| Formula | Symmetry | System | Functional | Remark | Surface energy γ [J m⁻²] |
|---|---|---|---|---|---|
| In2PSb | C2 | (100) surface, 10.9 Å film | DFT-LDA | doubtful: it includes the strain energy of another functional's geometry | 0.63 |
| CaMg₆Y₂ | P6/mmm | (101̄0) surface, 15.6 Å film | DFT (r2SCAN) | - | 0.95 |
| Sr₂MgPt₂Sn₃ | Cm | (010) surface, 6.6 Å film | hybrid DFT (HSE06) | doubtful: it includes the strain energy of another functional's geometry | 0.93 |
| ScPd₂Sn | P6₃/mmc | (101̄0) surface, 7.7 Å film | PET-MAD-S 1.6 (machine-learned potential) | - | 1.61 |